The reaction 1/2 N2(g) → N(surface) on N/Mo(211) with 8.3 N atoms nm⁻² adsorbed on the originally clean surface (lateral cell area of 0.97 nm²) was studied in r²SCAN+rVV10 (remark: this method missed its lab check; a rebuilt layer, which a real surface needn't reach; r2SCAN+rVV10's magnetism here may be an artefact), where its mean ΔE$_{rxn}$ from zero up to this coverage equals -1.70 eV and its coverage-averaged reaction energy, 6.2 nm⁻² → this coverage equals -1.73 eV. The reaction 1/2 H2(g) → H(surface) on 3.3 H atoms nm⁻² on initially bare Si$_{0.5}$Ge$_{0.5}$(100) with p(2×2) buckled dimers (lateral cell area of 1.23 nm²) was studied in HSE06//r²SCAN+rVV10 (remark: r2SCAN+rVV10 missed its lab check on metals; one random arrangement of the alloy), where its mean ΔE$_{rxn}$ from zero up to this coverage equals -0.82 eV and its coverage-averaged reaction energy, 1.6 nm⁻² → this coverage equals -0.85 eV. The reaction HCl(g) → HCl(surface, split or whole) on HCl-dosed β-Si$_{3}$N$_{4}$(0001) with 6.0 nm⁻² OH and 6.0 nm⁻² NH, at HCl coverage 0.7 nm⁻² (lateral cell area of 1.50 nm²) was studied in RPBE//r²SCAN+rVV10 (remark: not checked against measurements; the starting surface has a lower form), where its mean ΔE$_{rxn}$ from zero up to this coverage equals 0.00 eV. Within rev-vdW-DF2//r²SCAN+rVV10, the reaction S(g) → S(surface) on S/Rh(100) with 3.5 S atoms nm⁻² adsorbed on the originally clean surface (lateral cell area of 1.15 nm²) (remark: r2SCAN+rVV10 missed its lab check) is found to have a mean ΔE$_{rxn}$ from zero up to this coverage of -6.14 eV.